First-principles data

one-shot HSE06 on r2SCAN+rVV10 orbitals and geometries predicts that a substrate-free ZrO2 film 6 cation layers thick, cut parallel to the (100) plane of the non-polar Pbcn crystal (indexing cell: 5.0 × 5.6 × 5.2 Å, adsorbates: none) (remark: this method missed its lab check; the Pbcn crystal isn't quite a minimum; it may have no barrier to the lower form; only metastable; the k-mesh can miss a band edge) has an average bulk-referenced IP of the two surfaces of 8.64 eV.
r2SCAN+rVV10 gives an unsupported 5-cation-layer Hf0.5Zr0.5O2 (211) slab cleaved from the antipolar Pbca phase (uncapped, strained -3% along both in-plane axes, Hf and Zr each occupying every other cation plane, face indexed on a 10.0 × 5.2 × 5.1 Å lattice) (remark: not checked against measurements; the k-mesh can miss a band edge) an ionization energy of the surface with the higher vacuum level of 7.32 eV, an ionization energy (IE) on the side with the lower vacuum energy of 6.65 eV, an electron affinity χ on the side with the higher vacuum level of 3.21 eV, an electron affinity χ at the face with the lower vacuum level of 2.54 eV and a calculated band gap (counting any surface states) of 4.11 eV.
r2SCAN+rVV10 gives an isolated slab of 4 cation layers cleaved from bulk rutile GeO2 (P42/mnm) along the (110) plane (2×1 slab model with a 36 Å² cross section, 2 HCl added to each of its two faces) (remark: not checked against measurements; sensitive to the arrangement of H; the k-mesh can miss a band edge) a mean ionization potential (IP) of the top and bottom surfaces of 6.29 eV, an EA (average of both surfaces) of 5.14 eV and a calculated band gap (counting any surface states) of 1.14 eV.
one-shot HSE06 on r2SCAN+rVV10 orbitals and geometries predicts that a free-standing (0001) film of 6 cation layers cut from hexagonal (P-3m1) La2O3 (subsurface-doped with 1 Lu for La per 53 Å² cell (second cation layer), 2×2, clean, cell for indices 3.9 × 3.9 × 6.1 Å) (remark: not checked against measurements; the k-mesh can miss a band edge; 4f levels left out) has an ionisation energy I for the face near the dopant sites of 6.26 eV, an ionisation energy of the far face of 6.21 eV, an EEA at the dopant-side face of 0.92 eV, a far-side electron affinity of 0.87 eV and a calculated band gap (counting any surface states) of 5.34 eV.
r2SCAN+rVV10 gives a free-standing (111) film of 5 cation layers cut from cubic (fluorite, Fm-3m) CeO2 (with 1 × (O replaced by 2 Cl) on each face per 51 Å² cell) (remark: not checked against measurements; the k-mesh can miss a band edge) a mean ionization potential (IP) of the top and bottom surfaces of 7.63 eV, an EA (average of both surfaces) of 5.91 eV and a calculated band gap (counting any surface states) of 1.72 eV.
one-shot HSE06 on r2SCAN+rVV10 orbitals and geometries gives an unsupported (101) thin film of I41/amd anatase TiO2 with a thickness of 6 metal-atom layers (bare 2×1 supercell of 39 Å² with 1 Si substituting for Ti, dopants in the surface cation layer) (remark: not checked against measurements; the k-mesh can miss a band edge) an ionisation energy I for the face near the dopant sites of 8.59 eV and an ionisation energy of the far face of 8.40 eV.
r2SCAN+rVV10 predicts that a free-standing HfO2 slab (parent phase: monoclinic P21/c, orientation: (111), cation layers: 6) (bare surfaces, 1 Ti at Hf sites per 49 Å² cell, dopants in the surface cation layer) (remark: not checked against measurements; the k-mesh can miss a band edge) has an ionisation energy I for the face near the dopant sites of 7.44 eV, an ionisation energy of the far face of 7.18 eV, an EEA at the dopant-side face of 3.82 eV, a far-side electron affinity of 3.56 eV and a calculated band gap (counting any surface states) of 3.62 eV.
r2SCAN+rVV10 predicts that a vacuum-separated HfO2 (101) slab containing 8 cation planes and constructed from the non-centrosymmetric orthorhombic structure (space group Pca2_1) (polar axis along c, each face with 3 extra O in peroxide form per 36 Å² surface cell) (remark: not checked against measurements; the k-mesh can miss a band edge) has an ionization potential E_vac − E_VBM at the positively polarized surface of 5.19 eV, an electron affinity (EA) on the face with negative polarisation charge of 5.58 eV and a calculated band gap (counting any surface states) of 1.80 eV.
r2SCAN+rVV10 gives a free-standing Hf0.5Zr0.5O2 slab (parent phase: monoclinic P21/c, orientation: (-111), cation layers: 6) (Hf and Zr in alternate planes, with 2 H2O taken up on each face, doped with 1 La for Hf and 1 interstitial H per 44 Å² cell, dopants in the middle layers) (remark: not checked against measurements; sensitive to the arrangement of H; the k-mesh can miss a band edge) an ionisation potential at the surface with the higher vacuum level before doping of 5.98 eV, an IP (face with the lower vacuum level prior to doping) of 6.62 eV, an EA of the face with the higher vacuum level before doping of 2.13 eV, an EA at the face with the lower vacuum level prior to doping of 2.77 eV and a calculated band gap (counting any surface states) of 3.85 eV.
one-shot HSE06 on r2SCAN+rVV10 orbitals and geometries predicts that a vacuum-separated ZrO2 (100) slab containing 6 cation planes and constructed from the non-centrosymmetric orthorhombic structure (space group Pca2_1) (polar c direction, nothing adsorbed, each 51 Å² 1×2 cell with 1 O vacancy and 1 Mg in place of Zr, Mg in the second cation plane from the top) (remark: not checked against measurements; the k-mesh can miss a band edge) has an ionisation energy I for the face near the dopant sites of 8.55 eV, an ionisation energy of the far face of 8.36 eV, an EEA at the dopant-side face of 3.33 eV, a far-side electron affinity of 3.13 eV and a calculated band gap (counting any surface states) of 5.22 eV.
r2SCAN+rVV10 predicts that a vacuum-separated ZrO2 (001) slab containing 6 cation planes and constructed from the non-centrosymmetric orthorhombic structure (space group Pca2_1) (P ∥ c, 1×2 supercell of area 53 Å², 2 OH⁻/H⁺ adsorbate pairs on the +/− polar faces, 2 Nd on Zr sites plus 1 V_O, dopants in the first cation layer at the + face) (remark: not checked against measurements; includes a lasting rearrangement of the host; sensitive to the arrangement of H; the k-mesh can miss a band edge; 4f levels left out) has an ionization potential E_vac − E_VBM at the positively polarized surface of 6.14 eV, an IE of the P⁻ face of 5.51 eV, a P+ surface electron affinity of 2.33 eV, an electron affinity (EA) on the face with negative polarisation charge of 1.70 eV and a calculated band gap (counting any surface states) of 3.81 eV.
r2SCAN+rVV10 gives a free-standing HfO2 slab (parent phase: monoclinic P21/c, orientation: (-111), cation layers: 6) (2×1 surface cell, unpassivated surfaces, 2 La_Hf and 1 V_O per 87 Å² supercell, dopants in the first (outermost) cation layer) (remark: not checked against measurements; the k-mesh can miss a band edge) an ionisation energy I for the face near the dopant sites of 6.00 eV, an ionisation energy of the far face of 6.85 eV, an EEA at the dopant-side face of 1.92 eV, a far-side electron affinity of 2.77 eV and a calculated band gap (counting any surface states) of 4.08 eV.
r2SCAN+rVV10 predicts that a vacuum-separated ZrO2 (100) slab containing 6 cation planes and constructed from the non-centrosymmetric orthorhombic structure (space group Pca2_1) (Ps ∥ c, clean 1×2 surface supercell, 1 Ca_Zr and 1 V_O per 51 Å² cell, placed in the central layers) (remark: not checked against measurements; the doped film is only metastable; the k-mesh can miss a band edge) has an ionization energy of the surface with the higher vacuum level of 7.58 eV, an ionization energy (IE) on the side with the lower vacuum energy of 7.19 eV, an electron affinity χ on the side with the higher vacuum level of 3.93 eV, an electron affinity χ at the face with the lower vacuum level of 3.54 eV and a calculated band gap (counting any surface states) of 3.65 eV.
one-shot HSE06 on r2SCAN+rVV10 orbitals and geometries gives an unsupported 6-cation-layer ZrO2 (101) slab cleaved from the tetragonal P42/nmc phase (hkl with respect to a = 3.6 Å, b = 3.6 Å, c = 5.2 Å, bare surfaces, 1 Sn on Zr sites per 45 Å² supercell, dopants in cation layer 2 from the surface) (remark: not checked against measurements; the k-mesh can miss a band edge) an ionisation energy I for the face near the dopant sites of 7.88 eV, an ionisation energy of the far face of 7.86 eV, an EEA at the dopant-side face of 2.52 eV, a far-side electron affinity of 2.50 eV and a calculated band gap (counting any surface states) of 5.36 eV.
one-shot HSE06 on r2SCAN+rVV10 orbitals and geometries predicts that a vacuum-separated Hf0.5Zr0.5O2 (100) slab containing 6 cation planes and constructed from the non-centrosymmetric orthorhombic structure (space group Pca2_1) (P ∥ c, alternating Hf/Zr planes, 1×2 supercell, unpassivated, 1 Ca_Hf + 1 V_O per 51 Å² cell, dopants in the topmost cation layer of the face with the lower pre-doping vacuum level) (remark: not checked against measurements; the k-mesh can miss a band edge) has an ionisation potential at the surface with the higher vacuum level before doping of 8.36 eV, an IP (face with the lower vacuum level prior to doping) of 7.48 eV, an EA of the face with the higher vacuum level before doping of 3.13 eV, an EA at the face with the lower vacuum level prior to doping of 2.26 eV and a calculated band gap (counting any surface states) of 5.23 eV.
HSE06 on r2SCAN+rVV10 geometries predicts that a free-standing (110) film of 12 cation layers cut from anatase (I41/amd) TiO2 (with 3 H2O taken up on each face per 25 Å² cell) (remark: this method missed its lab check; some molecules are loosely bound and turn easily; sensitive to the arrangement of H; the k-mesh can miss a band edge) has a bulk-referenced ionization potential on the side with the higher vacuum level of 6.96 eV and a depth of the bulk valence band maximum below the lower of the two surface vacuum levels of 6.89 eV.